Simulation summary

| formula | symmetry | case | method | result |
|---|---|---|---|---|
| Bi₆Ca₄O₁₃ | Amm2, No. 38 | point defect Liᵢ | the study of a defect (r2SCAN, against HSE06's band edges, with one trapped carrier's self-interaction removed) | formation energy of the defect with the Fermi level at mid-gap, under growth conditions that favour it 0.34 eV; midgap interstitial formation energy E_form relative to the elemental phase -1.61 eV |
| Nb₂As₄O₁₅ | P2₁, No. 4 | - | r2SCAN meta-GGA | bulk modulus B 33 GPa |
| carbon disulfide | Cmce, No. 64 | - | r2SCAN+rVV10 | bulk modulus B 7 GPa |
| Ti₃Zn₂O₈ | P4₃32, No. 212 | vanadium replacing Ti | the study of a defect (r2SCAN, against HSE06's band edges) | formation energy of the defect with the Fermi level at mid-gap, under growth conditions that favour it -0.32 eV; defect formation energy E_f (most stable site, E_F at mid-gap, growth conditions favoring the defect) -0.32 eV |
| SnLa₃O₆ | R-3, No. 148 | point defect Ga_Sn | the study of a defect (r2SCAN, against HSE06's band edges) | formation energy of the defect with the Fermi level at mid-gap, under growth conditions that favour it 0.19 eV |
| scandium oxide | R-3c, No. 167 | point defect Zn_Sc | r2SCAN, against HSE06's band edges | acceptor charge transition level referenced to the VBM 1.14 eV; deepest defect energy level (above the VBM or below the CBM, whichever is closer) 1.14 eV; defect PL peak position 4.06 eV; classical carrier capture barrier ΔE_b 4.93 eV |
| RuB₂₆N₂₇ | Cm, No. 8 | - | HSE06 hybrid DFT | computed energy gap 2.08 eV |
| AlHg₂AgTe₄ | I-42m, No. 121 | - | NEVPT2 | Co(II) ⁴T1(F) d–d band energy 0.678 eV; E(⁴T_1(P)) of Co²⁺ 2.26 eV |